Computed values

rock-salt TiN, uniaxial strain ε = +3% along [001]; PBEsol (remark: without LO-TO splitting); highest zone-center phonon: 546 cm-1
GdGa3O6 (C2/m); MACE-MPA-0 (machine-learned potential); bulk modulus: 116 GPa
Mn-Fe-Co-Ni compound MnFeCo₂Ni₄ (Pmm2, no. 25), uniaxial strain ε = -1% along [100]; r2SCAN; density of states within about 0.2 eV of the Fermi level: 0.677 states/eV per atom; spin polarisation near the Fermi level: -58.90 %; largest spin moment on one atom: 3.481 μB
cubic BaSnO3 (Pm-3m), +1% uniaxial strain along [001]; GLLB-SC; electron effective mass: 0.22 m_e [lab value: BaSnO3 (cubic perovskite, Pm-3m): electron mass 0.19 m_e (film, 1.6e+19 carriers per cm³, at or below this carrier density)]